Simulation summary

compound; symmetry; theory; resistivity times mean free path along worst axis [×10⁻¹⁶ Ω m²]
Ti₂NbGa₃; Cmmm; r2SCAN; 13.4